Calculated properties

Task: estimate the r2SCAN+rVV10 result for Sr19In8N7 in Fm-3m.
Answer: calculated energy band gap 0.00 eV

Q: What does HSEsol give for Pb15SnTe16 in Im-3m?
A: The calculated energy band gap is 0.78 eV.

Task: estimate the HSE result for Tl2PbHfSe4 in C2/c.
Answer: calculated energy band gap 1.03 eV

Task: estimate the r2SCANh result for LaAsTe in Pnma.
Answer: calculated energy band gap 0.55 eV

Q: What does HSEsol give for Ag4PbZn7In4Te16 in I-4?
A: The calculated energy band gap is 0.67 eV.

Q: What does HSE give for ScInSe3 in Fddd?
A: The calculated energy band gap is 1.45 eV.

Q: What does HSE give for Li3SnB5O10 in P-1?
A: The calculated energy band gap is 4.90 eV.

Task: estimate the an optimally tuned hybrid with spin-orbit coupling result for CuCd2AlTe4 in I-42m.
Answer: calculated energy band gap 1.99 eV

Q: What does HSE give for RbCdCl3 in Pnma?
A: The calculated energy band gap is 5.12 eV.

Q: What does r2SCAN+rVV10 give for CuZnGaSe3 in I-42d?
A: The calculated energy band gap is 0.81 eV.

Q: What does GW (G0W0@r2SCAN) give for Li2CaSiO4 in I-42m?
A: The calculated energy band gap is 8.62 eV.

Q: What does HSE give for NaBi5Nb4O18 in Cm?
A: The calculated energy band gap is 3.98 eV.
In experiments on Na0.5Bi2.5Nb2O9 (alloy, Aurivillius, Cmc21), the optical gap is 3.46 eV (ceramic, 298 K, Tauc-Lorentz gap, spectroscopic ellipsometry).